Computed values

Within r2SCAN+rVV10, SrGa2BiAs in C2/m, No. 12 is found to have a formation energy of -0.6 eV per atom. Within DFT (r2SCAN), YIn3O3 in P21/m, No. 11 (spin-restricted) is found to have a formation energy of -2.0 eV per atom. Within DFT (r2SCAN), Fe16Al4Ge3O32 in P1 is found to have a formation energy of -1.9 eV per atom. Within DFT (r2SCAN), MnFe3PtB4 in P42mc, No. 105 is found to have a formation energy of -0.3 eV per atom.